First-principles data

When tetragonal AlCoRhTi (110) (P4mm) (d_slab = 8.5 Å) is calculated with RPBE (remark: doubtful), the density of states N(E) averaged over approximately EF ± 0.2 eV is 0.359 states/eV per atom. We ran GGA-PBEsol on orthorhombic Fe₂PdPt (110) (Pmmm) (d_slab = 8.7 Å) and found that its density of states N(E) averaged over approximately EF ± 0.2 eV is 0.891 states/eV per atom, its spin polarisation of the electronic states near the Fermi level is -60.47 % and its maximum site-projected spin moment is 3.066 μ_B. When rhombohedral Sb (0001) (d_slab = 7.4 Å) is calculated with PBEsol+SOC (remark: doubtful: the k-mesh, or the interpolation on it, may be too coarse), the density of states N(E) averaged over approximately EF ± 0.2 eV is 0.104 states/eV per atom. We ran GGA-PBE on the (110) surface plane of tetrataenite (FeNi) (d_slab = 10.7 Å) (remark: doubtful: the k-mesh, or the interpolation on it, may be too coarse) and found that its density of states N(E) averaged over approximately EF ± 0.2 eV is 0.973 states/eV per atom and its spin polarisation of the electronic states near the Fermi level is -50.85 %. We ran r2SCAN meta-GGA on rhombohedral C₂TiZr (112̄0) (R3̄m) (d_slab = 6.4 Å) (remark: doubtful) and found that its density of states N(E) averaged over approximately EF ± 0.2 eV is 0.168 states/eV per atom. When CsCl-type MgRh is calculated with GGA-PBEsol (remark: doubtful), the density of states N(E) averaged over approximately EF ± 0.2 eV is 0.633 states/eV per atom. We ran GGA-PBEsol on the (100) surface of W2Ga5 (P4/mbm) (13.6 Å film) and found that its density of states N(E) averaged over approximately EF ± 0.2 eV is 0.540 states/eV per atom. When Heusler AlRu₂Ti (110) (d_slab = 12.8 Å) is calculated with DFT-LDA, the density of states N(E) averaged over approximately EF ± 0.2 eV is 0.721 states/eV per atom.